DFT results

Ho5Rh2O12 (C2/m, No. 12), ion: Li, by: interstitial, directions: 1
functional: r2SCAN (on a learned potential's structures, which DFT didn't relax again where its forces were small, with any size correction from that potential's own relaxations)
Em (Li_i, lowest-barrier path): 1.89 eV

wurtsalt ZnZrN2 (P3m1, No. 156), ion: Li, by: interstitial, directions: 1
functional: r2SCAN (on a learned potential's structures, which DFT didn't relax again where its forces were small, with any size correction from that potential's own relaxations)
Em (Li_i, lowest-barrier path): 0.95 eV